LaMn2Ir2As12 (space group #12) by DFT-PBE → lattice parameter along the a axis 12.06 Å, lattice constant b 8.544 Å, unit-cell edge length c 8.524 Å, volumetric mass density 8.186 g cm⁻³, ⟨dNN⟩ 2.448 Å, conventional-cell β 134.9 °